DFT results

[PET-MAD-S 1.6 (machine-learned potential)] zirconium tungsten carbide Zr₃W₃C₅ (No. 8), +2% biaxial strain parallel to (001): volume = 12.9 Å³/atom
[SCAN+rVV10] lanthanum scandium aluminum oxide La₂ScAlO₆ (No. 12) (remark: doubtful: it includes the strain energy of another functional's geometry): energy of formation = -3.86 eV/atom
[HSE06] Sn₂Eu₃Se₂Te₃ (No. 12): net moment = 2.10 μB/atom
[PET-MAD-S 1.6 (machine-learned potential)] yttrium vanadium iridium antimonide YVIr₂Sb₂ (No. 31): shear modulus (Hill average) = 46.89 GPa, Young's modulus (Hill average) = 125.0 GPa, Poisson's ratio (Hill average) = 0.333, longitudinal speed of sound in a polycrystal = 4.303 km/s, transverse speed of sound in a polycrystal = 2.152 km/s, elastic Debye temperature = 260.6 K
[PBEsol] intermetallic MnFePtNi₅ (No. 38): density of states within about 0.2 eV of the Fermi level = 0.748 states/eV per atom, spin polarisation near the Fermi level = -28.46 %, largest spin moment on one atom = 3.273 μB
[mBJ] Sc₂MgSiO₆ (No. 148): mean electron mass = 2.92 m_e
[SevenNet-l3i5 (machine-learned potential)] intermetallic Cu₅Pt₃ (No. 123): bulk modulus = 172 GPa
[PBEsol] magnesium cadmium mercury telluride MgCdHg₂Te₄ (No. 25): lowest optical phonon at the zone centre (negative if imaginary) = 21.73 cm⁻¹
[PBEsol] Ca2Al3GaTe8 (C2) (remark: doubtful: it relaxed to a cell whose proportions differ from the given one's by over 8%): hole mass (harmonic mean over directions) = 1.091 m_e
[PBEsol] Ba2SrCu3As3 (R32), R32 order with 42% unlike pairs: density of states within about 0.4 eV of the Fermi level = 0.298 states/eV per atom, energy relative to the R32 order with 67% unlike pairs = -4.099 meV/atom
[r2SCAN+D3(BJ)] W3Mo2Ru5 (P4/mmm): density of states within about 0.2 eV of the Fermi level = 0.942 states/eV per atom
[PBEsol] tin lead silicide Sn₇Pb₂Si₅ (No. 160), cell parameters taken from Sn₇Ge₂Si₅: density of states within about 0.4 eV of the Fermi level = 0.187 states/eV per atom